TeP₂O₆F₂ in P3̄, trigonal, -0.5% isotropic strain within the (0001) plane; rVV10; min. optical phonon freq. at Γ (imag. as negative): 49.46 cm^-1
ordered Zr₀.₅Ti₀.₅W₂Mo₃ in C2/m, monoclinic; HSE; min. optical phonon freq. at Γ (imag. as negative): 120.5 cm^-1
Ca2YS3 in P-3m1, +3% uniaxial strain along [0001]; HSE; min. optical phonon freq. at Γ (imag. as negative): 113.8 cm^-1
ordered Mg₀.₆Zn₀.₄Se₀.₂Te₀.₈ in R3m, rhombohedral; PET-OMAD-S (machine-learned potential); min. optical phonon freq. at Γ (imag. as negative): 24.35 cm^-1
magnesium silver tin telluride (MgAg₂SnTe₄) in P4̄2m, tetragonal; GGA-PBEsol; min. optical phonon freq. at Γ (imag. as negative): 21.00 cm^-1
InAl4AsSb4 in R3m, +1.5% uniaxial strain along [11-20]; r²SCAN; min. optical phonon freq. at Γ (imag. as negative): 32.04 cm^-1
SnSi₃CGe₃ in Amm2, orthorhombic; DFT-LDA; min. optical phonon freq. at Γ (imag. as negative): 60.06 cm^-1
ordered AlAs₀.₇₅Sb₀.₂₅ in Pmm2, orthorhombic, at p = 3 GPa; GGA-PBEsol; min. optical phonon freq. at Γ (imag. as negative): 59.39 cm^-1; average lattice thermal conductivity at 300 K: 32.74 W m⁻¹ K⁻¹; lattice thermal conductivity (κxx + κyy + κzz)/3 at 300 K with one isotope per element: 33.07 W m⁻¹ K⁻¹
calcium cobalt silicide (CaCo₂Si₂) in I4/mmm, tetragonal, +2% uniaxial strain parallel to [110]; GGA-PBEsol; min. optical phonon freq. at Γ (imag. as negative): 204.5 cm^-1
magnesium ruthenium silver silicide (MgRuAgSi) in F4̄3m, cubic; GGA-PBEsol; min. optical phonon freq. at Γ (imag. as negative): 130.0 cm^-1; 300 K electron mean free path: 5.857 nm
Sr₂PtAl intermetallic in R3m, rhombohedral, -2% uniaxial strain parallel to [112̄0]; MACE-MPA-0 (machine-learned potential); min. optical phonon freq. at Γ (imag. as negative): 71.01 cm^-1
tungsten oxide (WO₃) in Pm3̄m, cubic, strained +4.5% in shear between [001] and [110]; r²SCAN; min. optical phonon freq. at Γ (imag. as negative): -315.1 cm^-1